Simulation summary

WC gives InBi (P-6m2, No. 187) (under uniaxial strain of -1% in the [0001] direction) a Fermi-surface average of v_F of 9.427 10⁵ m/s.

DFT-PBEsol predicts that RuPtRhAl (F-43m, No. 216) has a Fermi-surface average of v_F of 2.089 10⁵ m/s.

DFT (LDA) predicts that YGa3 (Pm-3m, No. 221) (-3% biaxial strain parallel to (001)) (remark: doubtful) has a Fermi-surface average of v_F of 7.112 10⁵ m/s.

MS1 gives WCo2Ni (P4/mmm, No. 123) a Fermi-surface average of v_F of 2.293 10⁵ m/s.